Q: What does rev-vdW-DF2//PBE0-D3(BJ) give for the gas-phase reaction AlF → Al + F (remark: not checked against measurements)?
A: The enthalpy change for the reaction at 298 K is 690.3 kJ/mol.

Task: estimate the optB88-vdW//PBE0-D3(BJ) result for the gas-phase reaction cymene → cyclo[C(CH3)CHCHC(CHCH3)CHCH] + CH3 (cymene: p-cymene).
Answer: enthalpy change for the reaction at 298 K 296.7 kJ/mol